DFT results

A Ga atom (neighbours O at 1.87, 1.88, 2.00 and 2.08 Å; H at 1.77 Å; nearest metal Ga at 2.87 Å; 1.77 Å from the defect) at an O vacancy holding two H (charge +2; as one H on metal and a hydroxyl; the missing O was bonded to 3 Ga; nearest metals Ga at 1.8 Å, Ga at 1.8 Å, Ga at 2.3 Å, Ga at 2.9 Å and Ga at 3.3 Å) in a-Ga₂O₃ was studied in DFT-r2SCAN (remark: not checked against measurements; a learned potential made the glass; without the cell's charged background, about 0.2 eV higher per unit of positive charge; with the core hole its sign may differ), where its initial-state contribution to the Ga 1s binding energy shift from the average over Ga atoms in the defect-free film equals 0.84 eV and its Ga 1s BE shift (initial state only, same atom, defective minus pristine) equals 0.84 eV.
Within DFT-r2SCAN, a Ga atom (bonded to 4 O; 3.99 Å from the defect) at an O vacancy holding one H (charge +1; as H on metal; the missing O was bonded to 3 Ga; nearest metals Ga at 1.6 Å, Ga at 2.2 Å, Ga at 2.7 Å, Zn at 3.2 Å and Ga at 3.5 Å) in amorphous Ga-Zn oxide (Ga:Zn = 2:1) (remark: not checked against measurements; a learned potential made the glass; without the cell's charged background, about 0.2 eV higher per unit of positive charge; with the core hole its sign may differ) is found to have an initial-state contribution to the Ga 1s binding energy shift from the average over Ga atoms in the defect-free film of 0.09 eV and a Ga 1s BE shift (initial state only, same atom, defective minus pristine) of -0.10 eV.
A Ga atom (bonded to 5 O; 2.61 Å from the defect) at interstitial H (charge -1; as a hydroxyl; nearest metals Ga at 2.6 Å, Ga at 2.7 Å, Ga at 2.8 Å, Ga at 2.9 Å and Ga at 3.0 Å) in amorphous ternary oxide containing indium and gallium in a mole ratio of 1 to 5 was studied in DFT-r2SCAN (remark: not checked against measurements; a learned potential made the glass; metals trap two of the electrons, and in HSE06 such forms are almost never as stable as charge +1; includes a lasting rearrangement of the glass; without the cell's charged background, about 0.2 eV higher per unit of positive charge; with the core hole its sign may differ), where its initial-state contribution to the Ga 1s binding energy shift from the average over Ga atoms in the defect-free film equals -0.17 eV and its Ga 1s BE shift (initial state only, same atom, defective minus pristine) equals -0.10 eV.
Within DFT-r2SCAN, a Ga atom (bonded to 4 O; 2.61 Å from the defect) at interstitial H (charge -1; as H on metal; nearest metals Ga at 1.5 Å, Ga at 2.6 Å, Ga at 2.6 Å, In at 2.9 Å and Zn at 3.2 Å) in amorphous In-Ga-Zn oxide (In:Ga:Zn = 1:4:1) (remark: not checked against measurements; a learned potential made the glass; usually not the lowest form at this charge; includes a lasting rearrangement of the glass; without the cell's charged background, about 0.2 eV higher per unit of positive charge; with the core hole its sign may differ) is found to have an initial-state contribution to the Ga 1s binding energy shift from the average over Ga atoms in the defect-free film of 0.08 eV and a Ga 1s BE shift (initial state only, same atom, defective minus pristine) of 0.11 eV.
A Ga atom (bonded to 4 O; 3.55 Å from the defect) at an O vacancy (charge +2; the missing O was bonded to 1 In and 2 Ga; nearest metals Ga at 1.9 Å, Ga at 2.3 Å, In at 2.5 Å, In at 3.0 Å and Ga at 3.2 Å) in amorphous In-Ga-Zn-O (In:Ga:Zn = 2:3:1) was studied in DFT-r2SCAN (remark: not checked against measurements; a learned potential made the glass; without the cell's charged background, about 0.2 eV higher per unit of positive charge; with the core hole its sign may differ), where its initial-state contribution to the Ga 1s binding energy shift from the average over Ga atoms in the defect-free film equals 0.07 eV and its Ga 1s BE shift (initial state only, same atom, defective minus pristine) equals 0.17 eV.
A Ga atom (bonded to 5 O; 3.47 Å from the defect) at an O vacancy with one H 2.9 Å away (charge -1; as H on metal; the missing O was bonded to 3 Ga; the metals nearest to the vacant site are Ga at 1.5 Å, Ga at 1.6 Å, Ga at 2.1 Å, Ga at 3.1 Å and Ga at 3.5 Å) in amorphous ternary oxide containing gallium and zinc in a mole ratio of 5 to 1 was studied in DFT-r2SCAN (remark: not checked against measurements; a learned potential made the glass; metals trap two of the electrons; without the cell's charged background, about 0.2 eV higher per unit of positive charge; with the core hole its sign may differ), where its initial-state contribution to the Ga 1s binding energy shift from the average over Ga atoms in the defect-free film equals -0.23 eV and its Ga 1s BE shift (initial state only, same atom, defective minus pristine) equals -0.04 eV.